Calculated properties

NbPdGe (P63/mmc) by PBEsol -> ab-plane ρ × λ 18.49 10⁻¹⁶ Ω m², ρλ product along [001] 14.02 10⁻¹⁶ Ω m², νH 0.348, longitudinal sound velocity vl (polycrystalline) 5.384 km/s, transverse elastic wave velocity in the polycrystal 2.599 km/s, elastic-constant Debye temperature TD 348.6 K
tetragonal TiTa₂ (I4/mmm), fixed TiV₂ cell by N12 -> ab-plane ρ × λ 3.357 10⁻¹⁶ Ω m², ρλ product along [001] 4.187 10⁻¹⁶ Ω m²
tetragonal La₂AlTe (P4/mmm), fixed La₂GaTe cell by r²SCAN -> ab-plane ρ × λ 24.94 10⁻¹⁶ Ω m², ρλ product along [001] 17.41 10⁻¹⁶ Ω m²
tetragonal MgScZr (I4mm) by r²SCAN -> ab-plane ρ × λ 17.83 10⁻¹⁶ Ω m², ρλ product along [001] 39.65 10⁻¹⁶ Ω m²